Calculated properties

According to r²SCAN, a (103) slab of orthorhombic AgHgSiF7 [I2_12_12_1, orthorhombic] (remark: perhaps lowered by a distortion) has a surface formation energy of 0.2 J/m2.
According to r²SCAN+rVV10, monoclinic WAsO4 [C2/m, monoclinic] has a magnetic moment of 0.0 μB/atom.
At the r²SCAN+rVV10 level, tetragonal indium monoselenide [I4/m, tetragonal] shows an atomic volume of 31 Å³ per atom.
According to r²SCAN, tetragonal ZnHfMoO6 [P-42_1m, tetragonal] has a ΔHf of -2.5 eV atom⁻¹.
According to r²SCAN, monoclinic RuNb2O5 [P2_1/m, monoclinic] has a magnetic moment of 0.0 μB/atom.
According to r²SCANh, orthorhombic CsK2NaGe2Si2 [Pnma, orthorhombic] has a theoretical direct gap Eg^dir of 2.16 eV, a bandgap calculated with spin–orbit coupling (SOC) of 2.13 eV and a mass per unit volume of 2.72 g/cm³.
At the r²SCAN level, SrIn2GeO6 [P21/c] shows a ΔHf of -2.1 eV atom⁻¹.
According to r²SCAN, orthorhombic Nb5V2N8 [Cmcm, orthorhombic] has an atomic volume of 11 Å³ per atom.
At the r²SCAN+rVV10 level, monoclinic AgSn2Bi3 [P2_1/m, monoclinic] shows an atomic volume of 30 Å³ per atom.
At the r²SCAN level, hexagonal Zn3ScN3 [P6_3/mmc, hexagonal] shows a theoretical electronic band gap of 0.9 eV.
According to r²SCAN+rVV10, trigonal Cu2MnWTe5 [P3, trigonal] has an atomic volume of 25 Å³ per atom.
At the r²SCAN+rVV10 level, Ti3CTe [I4/mcm] shows a largest atom-resolved magnetic moment of 0.57 μB, a magnetic polarization J of 0.00 T, an absolute spin polarisation at the Fermi level of 0.00 % and a ferromagnetic stabilization energy relative to the lowest competing magnetic order of -20 meV per magnetic atom.
According to r²SCAN, orthorhombic Mn13Pd7Cu [Imm2, orthorhombic] has a modulus of rigidity (G) of 54 GPa and a Young's modulus (Y) of 141 GPa.
According to r²SCAN, NdYSc2O6 [P42/nmc] (remark: 4f moments left out) has a magnetic moment of 0.0 μB/atom.
According to r²SCAN+rVV10, monoclinic Pd3InAs3 [P2_1, monoclinic] has a magnetic moment of 0.0 μB/atom.
According to r²SCAN+rVV10, GaSnSbSe5 [P21/m] has an atomic volume of 27 Å³ per atom.
According to r²SCAN+rVV10, Zn5CN2 [P3] has a ΔHf of 0.0 eV atom⁻¹.
At the r²SCAN+rVV10 level, trigonal ScGaTe2Se [P-3m1, trigonal] shows a ΔHf of -1.0 eV atom⁻¹.
According to r²SCAN+rVV10, orthorhombic Sb4Se5S [Pmn2_1, orthorhombic] has an atomic volume of 28 Å³ per atom.
According to r²SCAN+rVV10, CoZnPF [Cmc21] (remark: the magnetic order is undecided) has a largest atom-resolved magnetic moment of 0.32 μB, a magnetic polarization J of 0.05 T, an absolute spin polarisation at the Fermi level of 33 % and a ferromagnetic stabilization energy relative to the lowest competing magnetic order of 0.0 meV per magnetic atom.
At the r²SCAN level, VO2(M1) [P21/c] shows a largest hopping integral in the frontier d bands of 0.634 eV, a spread of the on-site energies of the frontier d orbitals of 3.03 eV, a frontier d-band width W of 5.99 eV and a dimensionality of the strong-hopping network of 3.
According to r²SCAN, orthorhombic V2GaSn [Cmmm, orthorhombic] has a magnetic moment of 0.0 μB/atom.
According to r²SCAN+U, monoclinic CsTlFeCrVO5(PO4) [C2/m, monoclinic] has a largest atom-resolved magnetic moment of 3.94 μB, a magnetic polarization J of 0.00 T and a ferromagnetic stabilization energy relative to the lowest competing magnetic order of -35 meV per magnetic atom.
According to r²SCAN, a dilute Ta dopant in hexagonal CoNb2N3 [P-62m, hexagonal] has a ΔH_sol(Ta on Co site) of -1.75 eV, a heat of solution of tantalum on the cobalt sublattice at the solubility limit of 1.51 eV and a misfit volume of substitutional tantalum on the cobalt sublattice of 4.1 Å3.